Computed values

Formula; Space group; Case; Functional; Remark; Result
the reaction Rh(PF3)3* → Rh(PF3)2* + PF3* on Si-terminated MnP-type RhSi(011) (axes b < a < c); -; -; r2SCAN+rVV10//rev-vdW-DF2; this method puts whole depositions too far uphill; energy change of the surface reaction, each species adsorbed on its own -0.34 eV
bare Mo(110); -; "tetrakis(dimethylamido)hafnium adsorbed on a full inhibitor layer of acetylacetone (enol) (bound by Hacac → C5H7O2* + ½ H2; 3.3 per nm²), 1.54 nm² cell"; r2SCAN+rVV10; -; "shortest H(molecule)–H(inhibitor) distance 2.15 Å; vertical distance of the precursor's Hf above the undisturbed layer's highest heavy atom 3.4 Å; adsorbate net charge from Bader analysis 0.01 e"
beta-gallium oxide; -; Va_Ga–F_O pair, charge 0, spin 1, on the Ga site with 4 O at a mean 1.84 Å and the O site with 3 Ga at a mean 1.91 Å, about C1 symmetry; DD-PBE0 on HSE06 geometries; -; "summed spin population Σρ(F) 0.00 electrons; summed spin population Σρ(Ga) -0.04 electrons; summed spin population Σρ(O) 2.04 electrons"
rutile-type TiO2; -; (111) film at -3% biaxial strain, space group Cm, the ideal rutile cell's axes a ≤ b; r2SCAN+rVV10; "this method missed its lab check; functionals disagree on how polar it is; the cell is polar, so this may be a frozen ferroelectric's response; r2SCAN+rVV10 missed a lab check of how strain shifts anatase's soft mode; undoped rutile TiO2 comes out much too soft"; "soft-mode frequency ωs in the a direction 62 1/cm; frequency of the b-polarised soft phonon 62 1/cm; polar soft-mode frequency ωSM along c 62 1/cm; proportion of the ionic dielectric response along a arising from the soft phonon 0.61; ratio of the soft-mode dielectric strength to the ionic permittivity along b 0.61; soft-mode fraction of the ionic dielectric constant along c 0.59"
gas-phase reaction TiMe(NMe2)3 → TiMe(NMe2)2 + NMe2; -; -; a collision-limit estimate on PBE0-D3(BJ); not checked against measurements; "log₁₀ of the upper-bound high-pressure-limit rate coefficient in s⁻¹ at 200 °C -14.9; log₁₀ of the upper-bound high-pressure-limit rate coefficient in s⁻¹ at 300 °C -8.7; log₁₀ of the upper-bound high-pressure-limit rate coefficient in s⁻¹ at 400 °C -4.3"
initially clean diamond(100)-(2×1) with symmetric dimers after adsorption of 7.9 F atoms per nm²; -; surface area of 1.01 nm² per cell; HSE06//r2SCAN+rVV10; "r2SCAN+rVV10 missed its lab check on level shifts; r2SCAN+rVV10's magnetism here may be an artefact"; "highest occupied state of the slab relative to the vacuum level -7.99 eV; conduction band edge position of the slab vs. vacuum -4.39 eV"
OH⁻ formation from SeO(OH) by gas-phase DEA with loss of neutral SeO; -; -; CCSD(T)//ωB97X-D3(BJ); not checked against measurements; Eth (thermochemical, 0 K) 0.81 eV
a-Al2O3 with a surface OH coverage of 7.2 per nm²; -; "reaction O-H* + MoCl5 → O-MoCl4* + HCl at a full inhibitor layer of ethanethiol (bound by EtSH + OH* → C2H5S* + H2O; 4.5 per nm²), A = 1.11 nm² per cell"; r2SCAN+rVV10; "an unconfirmed saddle; one patch of a glass that a learned potential made; the slab has a lower form"; "Bader charge of the reacting O atom at the transition state -1.23 e; Bader charge of the reacting H atom at the transition state 0.51 e; Bader charge of the reacting Mo atom at the transition state 2.09 e; Bader charge of the reacting Cl atom at the transition state -0.54 e"
polar orthorhombic hafnium oxide; Pca21, No. 29; migration of the tin interstitial, path: the lowest for long-range travel along one line, charge 0; HSE; not checked against measurements; migration energy barrier 1.61 eV
Ni2Al3; P-3m1; C migration by the interstitial mechanism, in the slowest direction, along [001]; r2SCAN + harmonic transition-state theory; not checked against measurements; "log10 of the diffusion coefficient in m²/s at 100 °C -18.2; log10 of the diffusion coefficient in m²/s at 400 °C -12.8; log10 of the diffusion coefficient in m²/s at 800 °C -10.3; activation energy for diffusion from the Arrhenius slope at 400 °C 0.90 eV; log₁₀ of the diffusivity prefactor in m²/s at 400 °C -6.0"
silicon (Si); -; F_i–Te_Si pair, ground-state configuration in each charge state; HSE; -; "change in charged-state formation energy at EF = VBM, q = +1, hydrostatic ΔV/V = -1.5% 200 meV; change in charged-state formation energy at EF = VBM, q = +1, hydrostatic ΔV/V = +1.5% -195 meV; change in defect formation energy at -2% biaxial strain in the (001) plane, most favorable orientation, charge state +1, Fermi level at the VBM 430 meV; change in defect formation energy at +2% biaxial strain in the (001) plane, most favorable orientation, charge state +1, Fermi level at the VBM -161 meV; change in defect formation energy at -1% strain under uniaxial stress along [110] for charge state +1, most favorable orientation, Fermi level at the VBM 147 meV; change in defect formation energy at +1% strain under uniaxial stress along [110] for charge state +1, most favorable orientation, Fermi level at the VBM -43 meV"
B on S's site in free-standing monolayer 2H-MoS2; -; -; dielectric-dependent range-separated hybrid r2SCAN; -; "favoured charge state q for EF in the middle of the gap -1 e; stable charge state, max. 1 e; minimum stable charge state -1 e"